DFT results

MS0 gives AlB2-type B2Ti in P6/mmm (remark: doubtful: it includes the strain energy of another functional's geometry) an E_f of -1.0 eV per atom. When it is measured, the formation enthalpy is -72 kcal/mol, or -1.04 eV/atom (298 K).

LDA gives AgAuCdGeTe4 in I-4 (remark: doubtful: it includes the strain energy of another functional's geometry) an E_f of -0.1 eV per atom.

SevenNet-l3i5 (machine-learned potential) predicts that BaLi2Sb2Sr in P-4m2 has an E_f of -0.8 eV per atom.

PBEsol+D3(BJ) predicts that CaO8S2Sr in P-3m1 (remark: doubtful: it includes the strain energy of another functional's geometry) has an E_f of -2.3 eV per atom.